First-principles data

* TaNb (space group Pm-3m, #221): r2SCAN formation energy from the elements 0.01 eV/atom
* C54 TiGe$_{2}$: r2SCAN stiffness matrix element C$_{11}$ 239 GPa, stiffness matrix element C$_{12}$ 22.6 GPa, stiffness matrix element C$_{13}$ 89.0 GPa, stiffness matrix element C$_{22}$ 245 GPa, stiffness matrix element C$_{23}$ 42.6 GPa, stiffness matrix element C$_{33}$ 332 GPa
* Pd6AlBi (space group P4/mmm): r2SCAN Im ε$_{inter}$ at ħω = 3 eV 13, Im ε$_{inter}$ at ħω = 5 eV 5.6
* double perovskite La$_{2}$MgGeO$_{6}$: GW (G0W0@r2SCAN) Z$_{VBM}$ 0.78, Z$_{CBM}$ 0.81
* BaCu$_{3}$Zn$_{9}$ (space group C2/m, #12): r2SCAN plasma frequency 5.00 eV, √⟨v_F²⟩ 6.27 ×10⁵ m/s, product of resistivity and mean free path 13.4 ×10⁻¹⁶ Ω m², minimum unscreened plasma frequency 4.65 eV, ω$_{p}$,max 5.59 eV, product of resistivity and electron mean free path along the most favourable axis 11.5 ×10⁻¹⁶ Ω m²
* Sr$_{6}$Ge$_{5}$N$_{2}$ (space group Pmmn, #59): r2SCAN stiffness matrix element C$_{44}$ 26.3 GPa, stiffness matrix element C$_{55}$ 31.5 GPa, stiffness matrix element C$_{66}$ 38.6 GPa
* Ag$_{3}$HfTe$_{4}$ (space group P-43m, #215): r2SCAN+rVV10 V/N 31.6 Å³ per atom
* Mn$_{2}$VGa (space group Fm-3m, #225): r2SCAN magnetization M 1.11 Bohr magnetons per atom; vs experiment: saturation moment per atom 0.47 μB (L21, at 4.2 or 5 K)
* SrLaTiO$_{4}$ (space group Aem2, #39): HSE06 largest unsigned sphere-projected magnetic moment among titanium sites 0.65 μB
* RbCaBi (space group P4/nmm, #129): r2SCAN+rVV10 effective mass of holes in the a–b plane 1.8 m₀, c-axis hole mass m$_{h}$,c 22 m₀
* K2UBr4F2 (space group C2/m): r2SCAN+U energy above the convex hull 45 meV/atom, volumetric mass density 4.20 g cm⁻³
* Sc2Co5AlB2 (space group P4/mbm): r2SCAN V/N 11.1 Å³ per atom